First-principles data

When NiMn2O8 (P-3) is calculated with DFT-HSE06, the max. abs. magnetic moment per Ni atom (within atomic spheres) is 1.65 μB.
We ran DFT-HSE06 on SrHg4F12 (Im-3) and found that its max. abs. magnetic moment per Hg atom (within atomic spheres) is 0.18 μB and its max. abs. magnetic moment per F atom (within atomic spheres) is 0.12 μB.